DFT results

At the r²SCAN+SOC level, the (110) face of NbW (Amm2) (8.3-Å-thick slab) shows an electronic density of states near the Fermi level (within about 0.2 eV) of 0.851 states/eV per atom. At the PBEsol level, the (100) surface of BaVN3 (Cmcm) (6.4 Å film) shows an electronic density of states near the Fermi level (within about 0.2 eV) of 0.276 states/eV per atom and a spin polarization P close to the Fermi level of 56.03 %. At the r2SCAN level, AgGaSc (P6₃/mmc) shows an electronic density of states near the Fermi level (within about 0.2 eV) of 0.654 states/eV per atom. At the r2SCAN level, the (010) surface of MnRh6Al5 (Cmmm) (12.6 Å film) shows an electronic density of states near the Fermi level (within about 0.2 eV) of 0.316 states/eV per atom, a spin polarization P close to the Fermi level of 3.84 % and a maximum site-projected spin moment of 3.889 μ_B. At the HISS level, CoGeZr₂ (P2₁/m) shows an electronic density of states near the Fermi level (within about 0.2 eV) of 0.728 states/eV per atom. According to PBEsol, the (10-10) face of SSc₂ (P6₃/mmc) (14.8-Å-thick slab) has an electronic density of states near the Fermi level (within about 0.2 eV) of 1.373 states/eV per atom. According to HSEsol, the (100) face of CoSi₂Zr₃ (Pnma) (10.5-Å-thick slab) has an electronic density of states near the Fermi level (within about 0.2 eV) of 0.440 states/eV per atom. According to HSE12s, AgLa₅Zn₄ (P4/mmm) has an electronic density of states near the Fermi level (within about 0.2 eV) of 0.892 states/eV per atom. At the PBEsol level, the (101) face of Pt₂RhZn₃ (P4/mmm) (11.4-Å-thick slab) shows an electronic density of states near the Fermi level (within about 0.2 eV) of 0.373 states/eV per atom. At the PBEsol level, the (100) surface of BaMg2AuZn (I4mm) (4.5 Å film) shows an electronic density of states near the Fermi level (within about 0.2 eV) of 0.752 states/eV per atom. At the HSE06 level, a (001)-oriented film of Mg₂Pd₄Sn₃ (film thickness ca. 9 Å, {0001} surface in the underlying hexagonal setting, Si substitution at the outermost Sn positions) shows an electronic density of states near the Fermi level (within about 0.2 eV) of 0.306 states/eV per atom. At the WC level, the (110) surface of CaScAu4 (P4/mmm) (10.1 Å film) shows an electronic density of states near the Fermi level (within about 0.2 eV) of 0.557 states/eV per atom. According to r²SCAN+SOC, the (001) surface of Mg2Ir3Zn6 (C2/m) (9.5 Å film) has an electronic density of states near the Fermi level (within about 0.2 eV) of 0.365 states/eV per atom. According to r2SCAN, the (10-10) face of HfInNTi (P-3m1) (8.2-Å-thick slab) has an electronic density of states near the Fermi level (within about 0.2 eV) of 0.764 states/eV per atom. At the PBEsol level, a (110)-oriented film of AgBiMg (about 12 Å thick, with copper in place of the outermost silver) shows an electronic density of states near the Fermi level (within about 0.2 eV) of 0.169 states/eV per atom. At the r2SCAN level, the (10-10) face of AlIrLa (P-62m) (18.3-Å-thick slab) shows an electronic density of states near the Fermi level (within about 0.2 eV) of 0.670 states/eV per atom.